First-principles data

DFT-PBE gives Hf substituting for Ta in ferroelectric LiTaO3 [R3c] (25% Hf) a total spin magnetic moment of the cell of 0.997 μB and a maximum local spin moment of 0.182 μB.

DFT-PBE predicts that a neutral vacant F site in LiF [I4/mmm] (under +0.5% of biaxial strain in the (001) plane, 32-atom cell) has a total spin magnetic moment of the cell of 1 μB and a maximum local spin moment of 0.017 μB.

DFT-r2SCAN predicts that a neutral Ga vacancy (site 2 of 2) in defect chalcopyrite ZnGa2S4 [I-4] (35-atom cell) has a total spin magnetic moment of the cell of 3 μB and a maximum local spin moment of 0.371 μB.

DFT-PBEsol gives a neutral S vacancy in CsLaS2 [R-3m] (under +2% of biaxial strain in the (0001) plane (on the ordered crystal's own axes), 28-atom cell) (remark: doubtful: the moment doesn't fit the electron count, so bands are partly filled on this k-mesh) a total spin magnetic moment of the cell of 1.143 μB and a maximum local spin moment of 0.040 μB.

DFT-PBE predicts that a N dopant on a C site (site 2 of 3) in SnC [P6_3mc] (1 in 24) (remark: doubtful: the moment doesn't fit the electron count, so bands are partly filled on this k-mesh) has a total spin magnetic moment of the cell of 0.772 μB and a maximum local spin moment of 0.145 μB.

DFT-PBEsol predicts that a Cr dopant on a Mn site in rutile MnF2 (1 in 8) has a total spin magnetic moment of the cell of 1 μB and a maximum local spin moment of 4.418 μB.

DFT (LDA) gives a neutral vacant Li site in LiInSnO4 [Pmc2_1] (28-atom cell) a total spin magnetic moment of the cell of 1 μB and a maximum local spin moment of 0.479 μB.

PBE+U predicts that the neutral Cu interstitial in Ba2HfO4 [I4/mmm] (35-atom cell) (remark: doubtful: the moment doesn't fit the electron count, so bands are partly filled on this k-mesh) has a total spin magnetic moment of the cell of 0.610 μB and a maximum local spin moment of 0.050 μB.

revPBE+D3(BJ) predicts that a C dopant on a N site (site 3 of 8) in ordered Si2.5Ge0.5N4 [Pm] (1 in 16) has a total spin magnetic moment of the cell of 1 μB and a maximum local spin moment of 0.800 μB.

DFT-PBEsol predicts that a neutral vacant N site (site 2 of 4) in GeSi2N4 [Cc] (28-atom cell) has a total spin magnetic moment of the cell of 1 μB and a maximum local spin moment of 0.058 μB.

DFT (LDA) gives a Pb dopant on a Ga site in ordered Al0.5Ga0.5N [P3m1] (1 in 9) a total spin magnetic moment of the cell of 0.926 μB and a maximum local spin moment of 0.131 μB.

mBJ predicts that a Mn dopant on a Fe site in naquite (FeSi) (12.5% Mn) has a total spin magnetic moment of the cell of 8.983 μB and a maximum local spin moment of 2.359 μB.

DFT-PBEsol predicts that a Zr dopant on a Nb site in ilmenite-type LiNbO3 (1 in 8) has a total spin magnetic moment of the cell of 0.996 μB and a maximum local spin moment of 0.068 μB.

DFT-PBE predicts that a vanadium dopant on a Ti site (site 2 of 2) in ordered Hf0.25Zr0.25Ti0.5N [I-4m2] (1 in 8) (remark: doubtful) has a total spin magnetic moment of the cell of 1.476 μB and a maximum local spin moment of 1.272 μB.

DFT-PBEsol predicts that a Si dopant on a B site (site 2 of 2) in GaAl2B2N5 [R3m] (25% Si) (remark: doubtful) has a total spin magnetic moment of the cell of 0.250 μB and a maximum local spin moment of 0.049 μB.

DFT (LDA) predicts that a Cd dopant on a Ga site (site 2 of 6) in ordered In0.25Ga0.75Se0.625S0.375 [P3m1] (16.7% Cd) (remark: doubtful) has a total spin magnetic moment of the cell of 0.020 μB and a maximum local spin moment of 0.009 μB.

DFT-r2SCAN predicts that an Ag dopant on a Ru site in marcasite-type RuSb2 [Pnnm] (1 in 8) (remark: doubtful: the moment doesn't fit the electron count, so bands are partly filled on this k-mesh) has a total spin magnetic moment of the cell of 0.543 μB and a maximum local spin moment of 0.278 μB.

DFT-PBE predicts that a neutral vacant Cl site (site 1 of 2) in tetragonal CsAuCl3 perovskite (30-atom cell) (remark: doubtful) has a total spin magnetic moment of the cell of 0.112 μB and a maximum local spin moment of 0.031 μB.

LAK predicts that a neutral vacant Ge site (site 6 of 15) in ordered Sn0.0625Ge0.9375 [P3m1] (48-atom cell) (remark: doubtful: the moment doesn't fit the electron count, so bands are partly filled on this k-mesh) has a total spin magnetic moment of the cell of 0.647 μB and a maximum local spin moment of 0.162 μB.

DFT-PBEsol predicts that a N dopant on an O site (site 2 of 6) in ordered Hf0.25Zr0.75O2 [Amm2] (12.5% N) has a total spin magnetic moment of the cell of 1 μB.

DFT-PBE gives a Sn dopant on a Bi site (site 2 of 2) in Bi2FeAlO6 [R3] (1 in 6) a total spin magnetic moment of the cell of 14 μB and a maximum local spin moment of 3.910 μB.

DFT-HSE06 gives a Ga dopant on a Sn site (site 1 of 2) in SnGeSiN4 [Pm] (1 in 4) (remark: doubtful: the k-mesh, or the interpolation on it, may be too coarse) a total spin magnetic moment of the cell of 1 μB and a maximum local spin moment of 0.205 μB.

DFT-PBEsol gives a P dopant on a C site in 2H-SiC [P6_3mc] (1 in 24) (remark: doubtful) a total spin magnetic moment of the cell of 0.308 μB and a maximum local spin moment of 0.003 μB.

DFT-PBE gives a neutral Sb vacancy (site 4 of 4) in Al3AsSb2 [P3m1] (36-atom cell) (remark: doubtful: the moment doesn't fit the electron count, so bands are partly filled on this k-mesh) a total spin magnetic moment of the cell of 0.880 μB and a maximum local spin moment of 0.215 μB.